Computed values

* cubic AgIF6 (Fm-3m): LDA E_form -1.4 eV/atom
* Sn2Si3 (R3m): PET-OMat-S (machine-learned potential) V/N 26 Å^3/atom
* La10PN (P2/m): r²SCAN Debye temperature from elastic constants 140.0 K
* orthorhombic AgHSe (Aem2), (100) biaxial strain, ε = +3%: r²SCAN+D3(BJ) E_strain 2.645 meV/atom, mean in-plane stress σ∥ (positive = tensile) 0.643 GPa